[r2SCAN on r2SCAN+rVV10 geometries] O-precovered Ru(0001) (0.25 ML, hcp sites, 2×2), C atom (bonded to H and 2 C, and to Ru of the surface; C-C 1.42 to 1.46 Å, C-surface Ru 2.36 Å) of intact adsorbed thiophene, at a coverage of 0.99/nm² (remark: partly dissociated, with a bond stretched by over 18%; a bond of the surface opens): Bader effective charge of carbon in the ground state = -0.15 e, Bader charge of C with the core hole (hole charge included) = -1.20 e, core-hole-induced increase in the adsorbate's Bader electron count (overestimates CT) = 0.85
[PBE0-D3(BJ)//ωB97X-D3(BJ)] the gas-phase dissociation YH(vinyl)2 → YH(vinyl) + C2H3 (remark: not checked against measurements): bond dissociation energy D_0 = 3.40 eV
[TASK on r2SCAN geometries] 4H-SiC (P63mc) with Te on 1.56% of the Si sites (7.6×10²⁰ cm⁻³), periodic array of neutral dopants, site beside 4 C (hexagonal), at the undoped r2SCAN lattice, site symmetry 3m, no spin-orbit coupling (remark: not checked against measurements): computed intrinsic band gap of the host material = 2.955 eV
[LDA on r2SCAN geometries] SiC (F-43m, No. 216), (111) coherent twin boundary, rotation twin, with 10×10²⁰ mobile holes per cubic centimetre (remark: not checked against measurements): planar fault energy = -15.6 mJ/m²
[r2SCAN ΔSCF on r2SCAN+rVV10 geometries] (111)-oriented CoSi2 with a bare surface ending in the atomic planes Si, Co, Si, C atom (bonded to O and Mo; one of 5 alike) of intact adsorbed Mo(CO)6, at a coverage of 0.91/nm² (remark: not checked against measurements; at best metastable, as a reacted form is lower): C 1s core-level shift (work function of the adsorbate-free surface added) with respect to C bound to O and Mo in gaseous molybdenum hexacarbonyl = -1.97 eV, initial-state part of the C 1s shift (relative to C bonded to O and Mo in gaseous hexacarbonylmolybdenum, after adding the adsorbate-free surface's work function) = 0.76 eV, final-state (screening) part of the C 1s shift (relative to C bonded to O and Mo in gaseous hexacarbonylmolybdenum, after adding the adsorbate-free surface's work function) = -2.73 eV
[B3LYP-D4/C-PCM] second transition state in the aqueous cleavage of the Si-C bond of Si(OSiH3)(OH)2-CH3 (a cluster model of a low-k organosilicate) by OH⁻, 3 further explicit waters, etchant at 1 mol/L, associative path; at this point: Si-C breaks and H transfer: Si-C bond distance (bond to the leaving group) = 2.778 Å, imaginary-mode frequency ν_i (magnitude) = 271 cm^-1
[HSE06 on r2SCAN geometries] a-In-Zn-O (cation ratio In:Zn = 1:3), O atom (bonded to 1 In and 3 Zn at 1.91 to 2.15 Å), no defects, quench #1 (remark: such values missed their lab check; a learned potential made the glass): NQCC C_Q for ¹⁷O = 2.85 MHz
[r2SCAN meta-GGA] non-crystalline InGaZnO4, O atom (bonded to 2 Ga and 1 Zn; 3.84 Å from the defect) at interstitial H (charge -1; as a hydroxyl; nearest metals Zn at 2.3 Å, Zn at 2.5 Å, Zn at 2.6 Å, In at 2.7 Å and Ga at 3.3 Å) (remark: not checked against measurements; a learned potential made the glass; it may ionize in a larger cell; metals trap two of the electrons, and in HSE06 such forms are almost never as stable as charge +1; without the cell's charged background, about 0.2 eV higher per unit of positive charge; with the core hole its sign may differ): O 1s binding energy shift in the initial-state approximation, relative to the O mean in the pristine film = 0.39 eV, initial-state O 1s core-level binding energy shift relative to the same atom in the defect-free structure = 0.30 eV
[LAK on r2SCAN geometries] amorphous oxide with a metal composition of In:Ga:Zn = 1:1:4, O atom (bonded to 4 Zn; 3.61 Å from the defect) (the higher in coupling of 2 such) at interstitial H (charge +1; as a hydroxyl; nearest metals Zn at 2.3 Å, Zn at 2.4 Å, Zn at 2.4 Å, Zn at 2.6 Å and Zn at 2.7 Å) (remark: such values missed their lab check; a learned potential made the glass; includes a lasting rearrangement of the glass): NQCC C_Q for ¹⁷O = 2.03 MHz
[r2SCAN-D4//PBE0-D3(BJ)] gas-phase reaction GaMe(OMe)2 → Ga(OMe)2 + Me (remark: not checked against measurements): bond dissociation enthalpy at 298 K = 290.8 kJ mol⁻¹
[LAK + Boltzmann transport with a constant relaxation time] YRh2 (Fd-3m, No. 227), at the r2SCAN equilibrium geometry (remark: the same calculation in r2SCAN missed its lab check on Hall coefficients for a constant mean free path): ordinary R_H (295 K, B → 0) = 1.01 ×10⁻¹⁰ m³/C
[r2SCAN+rVV10] wurtzite ZnO with Sr on 16.7% of the cation sites, stress-free, one quasi-random Zn40Sr8O48 cell (remark: not checked against measurements): a lattice parameter = 3.343 Å, c-axis lattice parameter = 5.294 Å
[HSE06 on r2SCAN geometries] single Tl atom inserted into an amorphous SiCN:H network with 39 at.% H, in charge state +1, mean value across supercells (remark: not checked against measurements; the glass is a bond-switching model): effective migration barrier over 10 Å, measured from the lowest site = 0.94 eV
[transition-state theory on r2SCAN+rVV10] amorphous HfO2 with 6.7 OH per 100 Å² of surface, PCl3 adsorbed, slab cell with a surface area of 1.19 nm² (remark: not checked against measurements; one patch of a glass that a learned potential made): Arrhenius E_des for intact molecular desorption at 250 °C = 0.68 eV, log10 of the prefactor of molecular desorption in s⁻¹ at 250 °C = 16.3, base-10 logarithm of the rate constant for desorption of the intact molecule in s⁻¹ at 150 °C = 8.1, base-10 logarithm of the rate constant for desorption of the intact molecule in s⁻¹ at 250 °C = 9.7, base-10 logarithm of the rate constant for desorption of the intact molecule in s⁻¹ at 350 °C = 10.8, base-10 logarithm of the rate constant for desorption of the intact molecule in s⁻¹ at 450 °C = 11.5
[rev-vdW-DF2] CHOH(a) → CH(a) + OH(a), CoAl(110), Al/Co termination (remark: not checked against measurements): energy of reaction with all species adsorbed separately = -1.22 eV
[PBEsol + non-self-consistent spin-orbit coupling on rescaled r2SCAN geometries] Mo (Im-3m), free-standing 3 nm thick (111) film, 33 atomic layers, 300 K, current along [1-21] (remark: not checked against measurements): ballistic conductance per width G/W at -0.2 eV relative to the Fermi level = 20.5 G₀/nm, ballistic conductance per width G/W at -0.1 eV relative to the Fermi level = 21.1 G₀/nm, ballistic conductance per width G/W at +0.1 eV relative to the Fermi level = 18.6 G₀/nm, ballistic conductance per width G/W at +0.2 eV relative to the Fermi level = 20.5 G₀/nm
[r2SCAN+rVV10] t-Hf0.5Zr0.5O2 (001) slab in vacuum (P42/nmc, 6 cation layers), cations ordered in alternating Hf and Zr planes, 1 HF added to each face of the 26 Å² surface cell, Miller indices for a 3.6 × 3.6 × 5.2 Å cell (remark: not checked against measurements; the film left that phase as it relaxed, and what it became depends on the search): excess stress per surface in the direction of the 5.06 Å cell edge (positive values tensile) = 1.39 N/m, excess stress per surface transverse to the 5.06 Å cell edge (positive values tensile) = 0.51 N/m, excess shear stress per face along the 5.06 Å cell edge (absolute value) = 1.76 N/m
[r2SCAN meta-GGA] Au (Fm-3m), free-standing 1.31 nm diameter [111] nanowire, 55 atoms per repeat, 300 K, current along the wire (remark: not checked against measurements): ballistic conductance for a Fermi level shift of -0.2 eV = 7.07 G₀, ballistic conductance for a Fermi level shift of -0.1 eV = 7.49 G₀, ballistic conductance for a Fermi level shift of +0.1 eV = 12.8 G₀, ballistic conductance for a Fermi level shift of +0.2 eV = 11.0 G₀
[rev-vdW-DF2] the reaction Ta(NH3)F3* → Ta(NH2)(HF)F2* on N-terminated ε-TaN(10-11) (remark: the saddle has no imaginary mode on a rigid slab; a lower path, on which other bonds change too, may exist): N-H bond length in the transition state (breaking bond) = 1.86 Å, F-H bond length in the transition state (forming bond) = 0.98 Å, Bader charge on the adsorbate in the transition state (net) = -0.03 e, ZPE correction to the forward barrier = -0.11 eV
[detailed balance with unit sticking on optB88-vdW//rev-vdW-DF2] RuO2 adsorbed on the (100) facet of RuAl with Al as the terminating layer (remark: the same calculation in rev-vdW-DF2 missed its lab check on binding energies): log10 of the rate constant for desorption in s⁻¹ at 200 °C = -50.2, log10 of the rate constant for desorption in s⁻¹ at 300 °C = -38.4, log10 of the rate constant for desorption in s⁻¹ at 400 °C = -30.2
[ωB97M-V/SMD//B3LYP-D4] third transition state in the aqueous cleavage of the Si-O bond of Si(OH)2F-OSiH3 (a cluster model of SiO2) by water (helped by H2SO4), 3 further explicit waters, etchant at 1 mol/L, its parts already together, associative path; at this point: H transfer: Wiberg bond index (WBI) for the Si-O bond to the departing group = 0.45, IAO net charge q(Si) of the central atom = 1.92 e, leaving O atom charge (IAO) = -0.92 e
[r2SCAN+rVV10] rearranged NH2- and NH-terminated amorphous Si3N4 surface in which 2.6 NH2 groups per nm² have been replaced by chlorine, A = 1.16 nm² per surface cell (remark: one patch of a glass that a learned potential made): E_vac(modified) − E_vac(unmodified), each relative to the potential deep in the slab = 0.90 eV
[r2SCAN+rVV10] 4-layer stack of H-MoTe2 in AbA CaC AbA BaB stacking, site letters run upward through the stack, cations lowercase and anions uppercase (remark: not checked against measurements): computed VBM–CBM gap = 1.01 eV
[B3LYP-D4/C-PCM] second intermediate in the aqueous cleavage of the Si-Ge bond of Si(GeH3)(OH)2-GeH3 (a cluster model of SiGe) by HF with HCl, 3 further explicit waters, etchant at 1 mol/L, its parts already together, associative path; at this point: with the bond broken and a new group on the center: Si-Ge bond distance (bond to the leaving group) = 4.208 Å, Si-F bond length (entering group) = 1.622 Å, ∠(new bond, bond to LG) = 79 deg
[RPBE on r2SCAN geometries] W(110) without adsorbates, one impact of a neutral 50 eV Ar atom, normal incidence, aimed 0.1 Å from the topmost W atom, impact parameters 0.10 Å to top-layer W and 1.48 Å to W lying 2.1 Å below the top, slab temperature 0 K, at maximum force on the projectile (remark: not checked against measurements; one trajectory, not a mean): E_pot − E_pot(slab at rest, projectile at ∞) = 42.75 eV
[RPBE] a single Cu adatom on Cu(110) under 1.5% of biaxial compression (remark: not checked against measurements): adatom migration barrier for hopping in the most favourable direction = 0.281 eV, ΔE_hop, second easiest direction = 1.005 eV, adatom–substrate atom exchange barrier = 0.276 eV
[LAK on r2SCAN geometries] amorphous In-Ga-Zn oxide (In:Ga:Zn = 1:3:6), Zn atom (bonded to 4 O; 3.45 Å from the defect) at an O vacancy holding one H (charge -1; as H on metal; the missing O was bonded to 2 In, 1 Ga and 1 Zn; nearest metals In at 2.0 Å, Zn at 2.0 Å, Ga at 2.5 Å, In at 2.6 Å and Zn at 3.1 Å) (remark: such values missed their lab check; a learned potential made the glass; the structure isn't a minimum in HSE06; metals trap two of the electrons, and in HSE06 such forms are almost never as stable as charge +1; includes a lasting rearrangement of the glass): ⁶⁷Zn quadrupolar coupling constant C_Q = 52.8 MHz
[ωB97M-V//r2SCAN+rVV10] MoF6 on the fluorinated rutile TiO2(110) surface carrying 5.2 terminal and 5.2 bridging F atoms per nm², 0.87 intact molecules per nm² (remark: not checked against measurements; depends on the slab's thickness; the surface is metastable, as it has a lower form): adsorbate binding energy E_b (more negative = stronger binding) = -0.32 eV
[LAK on r2SCAN geometries] amorphous In-Ga-Zn oxide (In:Ga:Zn = 1:1:2), Zn atom (bonded to 4 O; to 5 O without the defect; 3.86 Å from the defect) at an O vacancy holding two H (charge +2; as one H on metal and a hydroxyl; the missing O was bonded to 2 In and 2 Zn; nearest metals In at 2.0 Å, Zn at 2.5 Å, In at 2.8 Å, Zn at 3.1 Å and Zn at 3.5 Å) (remark: such values missed their lab check; a learned potential made the glass; the sign means little, as η is near 1): ⁶⁷Zn quadrupolar coupling constant C_Q = 15.1 MHz
[DD-PBE0 + transition-state theory with r2SCAN prefactors] interstitial H in amorphous In-Ga-Zn oxide (In:Ga:Zn = 1:3:2), 168-atom sample no. 4 (remark: a learned potential made the glass; the activation energy is too high, to judge by measurements): log D (base 10, D in cm²/s) for the +1 charge state at 100 °C = -18.4, log D (base 10, D in cm²/s) for the +1 charge state at 200 °C = -14.8, log D (base 10, D in cm²/s) for the +1 charge state at 300 °C = -12.5, log D (base 10, D in cm²/s) for the +1 charge state at 400 °C = -10.8
[ωB97M-V//r2SCAN+rVV10] amorphous Al2O3 with 7.2 OH per 100 Å² of surface, reaction Mo(CO)6 → Mo(CO)5* + CO at a full inhibitor layer of 1-octanethiol (bound by OctSH + OH* → C8H17S* + H2O; 4.5 per nm²), slab cell with a surface area of 1.11 nm² (remark: not checked against measurements; from a constrained structure, not a true saddle; one patch of a glass that a learned potential made; the slab has a lower form): E_TS − E(separated reactants) = 4.09 eV, activation energy E_a referenced to the adsorbed state = 4.61 eV
[rev-vdW-DF2] Ti(CH3CH(CH2)CH3)(CH3)Cl2 adsorbed on Al-terminated γ-TiAl(110): Bader charge on the adsorbate (net) = -1.80 e, adsorption-induced work function change at a coverage of one adsorbate per 1.37 nm² = -0.05 eV, upper end of the adsorbate's harmonic vibrational spectrum = 3015 cm^-1